{"compound": "hexagonal La2O3", "space_group": "P-3m1", "system": "Ge on La's site, net spin 0 μB at charge +1 and 1 μB at charge 0", "method": "HISS", "remark": "one charge is never the lowest (negative U); such values missed their lab check", "relaxation energy (charge +1, from the geometry of charge 0) [eV]": 2.16, "Huang Rhys factor (charge +1, from the geometry of charge 0)": 61, "effective phonon energy (charge +1, along the +1/0 configuration coordinate) [meV]": 33, "effective phonon energy (charge 0, along the +1/0 configuration coordinate) [meV]": 32}
{"compound": "gaseous V(vinyl)4⁺", "system": "rearranged, cation of: tetravinylvanadium", "method": "ωB97M-V//ωB97X-D3(BJ)", "ground-state spin multiplicity": 3}
{"compound": "HZO (HfZrO4)", "space_group": "#7", "system": "Al_Zr–W_Hf center, polar orthorhombic phase, Hf and Zr in alternate (001) planes, charge -3, spin 1, about C1 symmetry, nucleus: Hf with 7 O at 2.07 to 2.22 Å, 3.31 Å from the atom with the most spin", "method": "r²SCAN on HSE06 geometries", "remark": "hardly checked against measurements for such a metal; the isotropic part lacks core polarization", "isotropic ¹⁷⁷Hf hyperfine coupling a [MHz]": 4.16, "axial ¹⁷⁷Hf hyperfine coupling b (A∥ = a + 2b) [MHz]": 0.43}
{"compound": "cubic Al3InAs4", "space_group": "#215", "system": "point defect Ga_In, an ordered alloy", "method": "r²SCAN", "Bader charge of the Ga atom (defect charge 0) [e]": 0.78}
{"compound": "monoclinic hafnium oxide", "system": "La_Hf–S_O center, in its lowest form at each charge", "method": "HSE", "remark": "not checked against measurements", "change in formation energy at a hydrostatic volume change of -1.5% (charge +1, Fermi level at the valence band top) [meV]": 361, "change in formation energy at a hydrostatic volume change of +1.5% (charge +1, Fermi level at the valence band top) [meV]": -390, "change in formation energy at -2% biaxial strain in the (001) plane (charge +1, Fermi level at the valence band top) [meV]": 966, "change in formation energy at +2% biaxial strain in the (001) plane (charge +1, Fermi level at the valence band top) [meV]": -975, "change in formation energy at -1% strain under uniaxial stress along [100] (charge +1, Fermi level at the valence band top) [meV]": 131, "change in formation energy at +1% strain under uniaxial stress along [100] (charge +1, Fermi level at the valence band top) [meV]": -144}
{"compound": "rutile SnO2", "space_group": "P42/mnm", "system": "Ir on Sn's site, charge +1, spin 1, about D2h symmetry, nucleus: O with 1 Ir at 1.94 Å and 2 Sn at 2.15 Å, 1.94 Å from the atom with the most spin, mean of 2 alike", "method": "HSE", "net p spin on the atom (in its PAW sphere) [electrons]": 0.112}
{"compound": "breaking of the Mo-O bond in a cluster model of MoO3, MoO2(OH)-OMoO2OH, on reaction with HF2⁻ in the aqueous phase", "system": "6 further explicit waters, etchant at 1 mol/L, a path on which the metal first binds the new group", "method": "r²SCAN-D4/SMD//B3LYP-D4", "remark": "this method missed its lab check; the metal has fewer neighbors than in many solids, so may react far more easily than its film; the metal may hold too few waters; ωB97M-V's barriers on metals are below measured ones; forms with a further bridge, which can be much lower, were left out", "Gibbs energy barrier at 25 °C (largest rise from the reactants or any minimum reached first) [kJ/mol]": 36.4, "log10 of the Eyring rate per bond in s⁻¹ (25 °C, 1 mol/L of etchant)": 6.4}
{"compound": "one C atom on freestanding graphene with a single-ring hole passivated by 6 H atoms, one on each rim atom", "method": "HSE06-D3(BJ) on r²SCAN+rVV10 geometries", "remark": "r2SCAN+rVV10 missed the one such barrier measured; changing places with one of the sheet's atoms may be far easier; partly strain, at r2SCAN+rVV10's lattice constant", "energy relative to the free atom (at the transition state for passing through) [eV]": -1.70, "energy relative to an adatom on the pristine sheet (at the transition state for passing through) [eV]": -0.74}
{"compound": "the reaction Ni(CH2CHCH2)2* → Ni(CH2CHCH2)* + CH2CHCH2* on Ni/Si-terminated NiSi(111) precovered with 2.6 N(CH3)2 per nm²", "system": "1.16 nm² cell", "method": "RPBE//rev-vdW-DF2", "remark": "the layer rearranges into a higher form than its reference, and a lower one may exist; no saddle was found on the path; the reactant is unbound in this method, so this means little", "energy of the proposed path's top above the adsorbed reactant [eV]": 0.41}
{"compound": "cubic yttrium oxide", "system": "Hf_Y–H_i center, charge +1, spin 1/2, on the Y site with 6 O at a mean 2.28 Å, about C1 symmetry, nucleus: Hf with 6 O at 2.11 to 2.12 Å, part of the defect, 4.42 Å from the atom with the most spin", "method": "r²SCAN on HSE06 geometries", "remark": "this charge is never the stable one; the isotropic part lacks core polarization", "isotropic ¹⁷⁷Hf hyperfine coupling a [MHz]": 6.01, "axial ¹⁷⁷Hf hyperfine coupling b (A∥ = a + 2b) [MHz]": 0.64}
{"compound": "orthorhombic rhodium silicide (RhSi)", "space_group": "#62", "system": "lanthanum impurity atoms dissolved, rich limits set by the pure elements or spontaneous vacancies, ignoring other compounds", "method": "optB86b-vdW on r²SCAN geometries", "remark": "the same calculation in r2SCAN missed its lab check; may not be converged with the cell's size; this route is in doubt", "equilibrium activation energy of diffusion by Si vacancies, from its most stable site (Rh-rich) [eV]": 1.67, "equilibrium activation energy of diffusion by Si vacancies, from its most stable site (Si-rich) [eV]": 4.37}
{"compound": "C on the N sublattice near the interface of an Al0.25Ga0.75N film pseudomorphic to GaN(0001)", "system": "4.2 Å into the GaN from interface 1, the Ga face, (0001), of GaN against Al0.25Ga0.75N", "method": "HSE", "remark": "one site in one model; shallow levels aren't counted", "stable charge with the Fermi level at the VBM of GaN [e]": 1, "stable charge with the Fermi level at the CBM of GaN [e]": -1}
{"compound": "hexagonal molybdenum monocarbide (MoC)", "space_group": "#187", "system": "Sn diffusing by the vacancy mechanism, on C's site, paired with a vacancy of C", "method": "PBEsol on r²SCAN geometries", "remark": "not checked against measurements; an upper bound; activation energies built on it missed their lab check", "migration barrier (within the (001) plane) [eV]": 2.79, "upper bound on the migration barrier (in all three dimensions) [eV]": 4.87, "top of the highest hop in which the guest moves (above the lowest guest-vacancy pair) [eV]": 2.77}
{"compound": "the aqueous cleavage of the Si-H bond of SiH(SiH3)2-H (a cluster model of silicon) by HF", "system": "1 further explicit water, etchant at 1 mol/L, direct path with no adduct", "method": "B3LYP-D4/C-PCM", "remark": "this method missed its lab check", "Gibbs energy rise at 25 °C (between the two points that set ωB97M-V's barrier) [kJ/mol]": 165.5}
{"compound": "CHCHCHCHCHCH/Rh(100) adsorption system", "method": "RPBE//rev-vdW-DF2", "remark": "the same calculation in rev-vdW-DF2 missed its lab check", "formation energy (against CH4(g) and H2(g)) [eV]": 6.64}
{"compound": "solid C15H30N3O6Sb (SMILES CCN(CC)C(=O)[O][Sb]([O]C(=O)N(CC)CC)[O]C(=O)N(CC)CC)", "system": "molecular crystal, space group R-3, 2 formula units per primitive cell", "method": "PBE0-D4//rev-vdW-DF2", "remark": "the same calculation in rev-vdW-DF2 missed its lab check on differences between like compounds; melting and decomposition are ignored", "log10 of the vapor pressure in Pa (25 °C)": -5.1, "log10 of the vapor pressure in Pa (150 °C)": 2.9, "log10 of the vapor pressure in Pa (200 °C)": 4.9, "log10 of the vapor pressure in Pa (250 °C)": 6.5, "sublimation temperature at a vapor pressure of 1 Torr [K]": 407}